First-principles data

When Pd3B (space group Pnma) is calculated with r²SCAN, the rms displacement at 298 K (Pd, a) is 0.073 Å, the rms displacement at 298 K (Pd, b) is 0.076 Å, the rms displacement at 298 K (Pd, c) is 0.078 Å, the rms displacement at 298 K (B, a) is 0.079 Å, the rms displacement at 298 K (B, b) is 0.109 Å and the rms displacement at 298 K (B, c) is 0.093 Å.
When Ag3PO4 (space group C2/c) is calculated with r²SCAN, the isochoric specific heat at 298 K is 0.364 J/(g K).
We ran GGA-PBEsol on Ti3P-type Nb3Si and found that its superconducting temperature at other mu star (0.10) is 0.74 K and its superconducting temperature at other mu star (0.16) is 0.00 K.
We ran r2SCAN+SOC on conduction electrons in MgS (space group R3m) and found that its Seebeck coefficient at 300 K (doping 1e+18 per cm³) is -330 μV/K, its Seebeck coefficient at 300 K (doping 1e+19 per cm³) is -149 μV/K and its Seebeck coefficient at 300 K (doping 1e+20 per cm³) is -41 μV/K.
We ran r²SCAN on L10 VPt (at a temperature of 600 K) and found that its cubic forces at classical thermal displacements percent of harmonic is 19, its four phonon percent of heat carrying phonons scattering is 13 and its tunnelling percent of conductivity is 1.
We ran r²SCAN on Zn2Si2SbAs3 (space group C2) (remark: signs depend on the cell's orientation) and found that its piezoelectric stress coefficient (e34) is 0.08 C/m² and its piezoelectric stress coefficient (e36) is 0.03 C/m².
When SrNiOS (space group P4/nmm) is calculated with r²SCAN, the rms displacement along one axis at 298 K (Sr) is 0.109 Å, the rms displacement along one axis at 298 K (Ni) is 0.091 Å, the rms displacement along one axis at 298 K (O) is 0.116 Å and the rms displacement along one axis at 298 K (S) is 0.095 Å.
We ran r²SCAN on V3Sb2 (space group C2/m) and found that its mean on site force constant (V) is 138 N/m and its mean on site force constant (Sb) is 143 N/m.